Computed values

tetragonal HfGe2N4 (P4122, no. 91)
functional: DFT (r2SCAN)
density: 8.11 g/cm³
energy above competing phases: 203 meV/atom
cohesive energy: 5.28 eV/atom